{"compound": "amorphous InGaZnO4 (a-InGaZnO4)", "system": "O atom (bonded to 2 In and 2 Zn; 3.44 Å from the defect) at interstitial H (charge -1; as a hydroxyl; nearest metals Zn at 2.4 Å, Zn at 2.6 Å, In at 2.8 Å, In at 2.8 Å and In at 2.9 Å)", "method": "LAK on r2SCAN geometries", "remark": "such values missed their lab check; a learned potential made the glass; it may ionize in a larger cell; metals trap two of the electrons, and in HSE06 such forms are almost never as stable as charge +1", "NQCC C_Q for ¹⁷O [MHz]": -1.96}